{"compound": "TiTa₂Nb₃Ge₃", "space_group": "R3", "method": "DFT (PBEsol)", "remark": "doubtful: the cell and its end members may not have kept one structure", "mixing enthalpy with respect to R3 TiNb₅Ge₃ and R3 TiTa₅Ge₃ [meV per atom]": -3.038}